Within r2SCAN+rVV10, the point defect Cr_Al in ZnAl2O4 spinel (1 in 8) is found to have a net magnetic moment of the simulation cell (spin only) of 3 μ_B and a maximum spin magnetic moment on a single atom of 2.570 μ_B.

The neutral point defect V_Zn in CuZnF5 (C2/c) (28-atom cell) was studied in HLE16 (remark: not the ground state), where its net magnetic moment of the simulation cell (spin only) equals 6 μ_B and its maximum spin magnetic moment on a single atom equals 0.849 μ_B.

A vanadium dopant on a Sn site in Sr2SnO4 (P42/ncm) (1 in 4) was studied in r2SCAN+rVV10, where its net magnetic moment of the simulation cell (spin only) equals 1 μ_B and its maximum spin magnetic moment on a single atom equals 0.847 μ_B.

Within PBEsol, the point defect Lu_Ba (site 1 of 2) in BaTiO3 (C2221) (1 in 6) (remark: doubtful) is found to have a net magnetic moment of the simulation cell (spin only) of 0.113 μ_B and a maximum spin magnetic moment on a single atom of 0.018 μ_B.

Within r2SCAN+rVV10, the point defect Mn_Ag (5-fold site) in triclinic Ag2Mo2O7 (1 in 8) (remark: doubtful: the moment doesn't fit the electron count, so bands are partly filled on this k-mesh) is found to have a net magnetic moment of the simulation cell (spin only) of 4.667 μ_B and a maximum spin magnetic moment on a single atom of 4.181 μ_B.

Within optB88-vdW, the neutral point defect V_Rb in RbHS (Cmcm) (24-atom cell) (remark: doubtful: the moment doesn't fit the electron count, so bands are partly filled on this k-mesh) is found to have a net magnetic moment of the simulation cell (spin only) of 0.793 μ_B and a maximum spin magnetic moment on a single atom of 0.113 μ_B.

Within r2SCAN, a vanadium dopant on a Ca site in K2NiF4-type Ca2SiO4 (1 in 10) is found to have a net magnetic moment of the simulation cell (spin only) of 3 μ_B and a maximum spin magnetic moment on a single atom of 2.664 μ_B.

Ag substituting for Y in beta-Y2Si2O7 (C2/m) (25% Ag) was studied in PBEsol, where its net magnetic moment of the simulation cell (spin only) equals 1.999 μ_B and its maximum spin magnetic moment on a single atom equals 0.739 μ_B.

The point defect Se_I in a sheet of SrHI (1 in 8) was studied in r2SCAN, where its net magnetic moment of the simulation cell (spin only) equals 1 μ_B.

The point defect Ga_Zn in BeZn3Se4 (P-43m) (1 in 12) was studied in PBEsol, where its net magnetic moment of the simulation cell (spin only) equals 0.913 μ_B and its maximum spin magnetic moment on a single atom equals 0.216 μ_B.

Within r2SCAN+D3(BJ), Se substituting for V (4-fold site) in β-V2O5 (P21/m) (1 in 8) is found to have a net magnetic moment of the simulation cell (spin only) of 1 μ_B and a maximum spin magnetic moment on a single atom of 0.122 μ_B.

Within PBEsol, Hg substituting for Na (site 3 of 3) in Na3InCl6 (R3) (1 in 9) (remark: doubtful: the moment doesn't fit the electron count, so bands are partly filled on this k-mesh) is found to have a net magnetic moment of the simulation cell (spin only) of 0.777 μ_B and a maximum spin magnetic moment on a single atom of 0.309 μ_B.

The neutral point defect V_H in B2 RbH (32-atom cell) was studied in PBEsol, where its net magnetic moment of the simulation cell (spin only) equals 1 μ_B and its maximum spin magnetic moment on a single atom equals 0.012 μ_B.

Se substituting for O (next to 2 Ge) in GdMnGe2O7 (Cmme) (1 in 28) was studied in TASK, where its net magnetic moment of the simulation cell (spin only) equals 44 μ_B and its maximum spin magnetic moment on a single atom equals 6.752 μ_B.

Within r2SCAN+D3(BJ), a neutral Li vacancy (site 2 of 2) in NaLi2InF6 (R3) (40-atom cell) is found to have a net magnetic moment of the simulation cell (spin only) of 1 μ_B and a maximum spin magnetic moment on a single atom of 0.091 μ_B.

Within mTASK, Sn substituting for As in KAs4O6Br (P6/mmm) (1 in 12) is found to have a net magnetic moment of the simulation cell (spin only) of 1 μ_B and a maximum spin magnetic moment on a single atom of 0.419 μ_B.